{"formula": "Pb2TiSnO6", "sg": "P4/mmm, no. 123", "xc": "PBEsol", "volume [Å³/atom]": 13}
{"formula": "Nb", "sg": "Im-3m", "xc": "PBE", "density [g/cm³]": 8.525, "mean distance to the nearest neighbour [Å]": 2.865, "lattice constant a [Å]": 3.308, "mean distance from the Nb site to its 8 nearest neighbours [Å]": 2.865, "expt.": "density = 8.57 g/cm³ (cubic, 298 K), a = 3.3 Å (293 K, X-ray diffraction)"}
{"formula": "LiFeS2O8", "sg": "P21", "xc": "PBE+U", "magnetic moment [μB/atom]": 0.0}
{"formula": "ordered In0.5Al0.5N", "sg": "P-6m2, no. 187", "xc": "LAK", "calculated smallest direct gap [eV]": 2.186, "expt.": "In0.5Al0.5N (alloy, wurtzite, P63mc): optical gap = 2.56 eV (film, sputtered on sapphire, degenerate n-type 10^20-10^21 cm-3, Burstein-Moss shifted)"}
{"formula": "MnFeCo3Ni3", "sg": "R-3m", "case": "+0.8% biaxial strain in the (0001) plane", "xc": "r2SCAN", "calculated band gap [eV]": 0.0}
{"formula": "MgCuO2", "sg": "Pmn2_1, no. 31", "xc": "SevenNet-0 (machine-learned potential)", "bulk modulus [GPa]": 109}
{"formula": "InGa3SeS3", "sg": "P3m1, no. 156", "xc": "PBE+D3(BJ)", "elastic constant C13 [GPa]": 10.45, "elastic constant C33 [GPa]": 38.42, "elastic constant C44 [GPa]": 9.33}
{"formula": "Nb3Mo2CN4", "sg": "Amm2, no. 38", "xc": "SevenNet-0 (machine-learned potential)", "volume [Å³/atom]": 11}